Compound; Space group; System; measured; Method; Surface energy γ [J/m^2]
ScZrTa3Os5; R3m; (10-11) surface; -; r²SCAN; 2.58
Fe2TiO5; Cmcm; (011) surface; -; r²SCAN; 0.84
LiBO2; P41212; (001) surface; -; r²SCAN; 0.81
SiO2; Cmc21; (110) surface; SiO2 (phase not stated): mean surface energy = 0.307 J/m² (silica); r2SCAN+rVV10; 1.56